{"formula": "Cu(111) clean surface", "case": "reaction W(CO)6 → W(CO)5* + CO* (dissociative adsorption), 0.88 nm² cell", "xc": "r2SCAN+rVV10", "net charge of the reacting Cu atom from Bader analysis of the transition state [e]": 0.05, "net charge of the reacting W atom from Bader analysis of the transition state [e]": 1.55, "net charge of the reacting C atom from Bader analysis of the transition state [e]": 0.69}